Crystal	Space group	Theory	Maximum local magnetic moment [μB]	μ_0M_s [T]	Energetic preference for ferromagnetism over the lowest-lying alternative ordering [meV per magnetic atom]
YFeN2	Pnma	DFT-r2SCAN	3.08	0.00	-352.1